Calculated properties

According to PBEsol, Mg₂ZnAl₂ (#10) has a formation energy of 0.03 eV atom⁻¹. At the MACE-MPA-0 (machine-learned potential) level, Hf2B (R-3m) shows a formation energy of -0.51 eV atom⁻¹.